Task: estimate the r2SCAN result for an In atom (bonded to 5 O; 3.92 Å from the defect) at interstitial H (charge -1; as H on metal; nearest metals In at 2.0 Å, In at 2.1 Å, In at 2.3 Å, Zn at 2.8 Å and Ga at 3.4 Å) in amorphous phase of In-Ga-Zn-O with 5:1:3 cation stoichiometry (remark: not checked against measurements; a learned potential made the glass; usually not the lowest form at this charge; without the cell's charged background, about 0.2 eV higher per unit of positive charge; with the core hole its sign may differ).
Answer: initial-state In 1s binding energy relative to the average for indium in the defect-free film 0.26 eV and initial-state In 1s core-level shift (CLS) from the same atom's binding energy in the pristine structure 0.10 eV

Q: What does r2SCAN give for an In atom (bonded to 5 O; 3.08 Å from the defect) at interstitial H (charge -1; as a hydroxyl; nearest metals Ga at 2.7 Å, Zn at 2.7 Å, In at 2.9 Å, In at 2.9 Å and In at 3.1 Å) in amorphous In-Ga-Zn oxide (In:Ga:Zn = 2:2:1) (remark: not checked against measurements; a learned potential made the glass; metals trap two of the electrons, and in HSE06 such forms are almost never as stable as charge +1; without the cell's charged background, about 0.2 eV higher per unit of positive charge; with the core hole its sign may differ)?
A: The initial-state In 1s binding energy relative to the average for indium in the defect-free film is -0.20 eV and the initial-state In 1s core-level shift (CLS) from the same atom's binding energy in the pristine structure is 0.14 eV.